Task: estimate the DFT-PBEsol result for CdMg2AsP (Pmm2) (1 + 1 superlattice).
Answer: average nearest-neighbor distance around P (CN = 7) 2.699 Å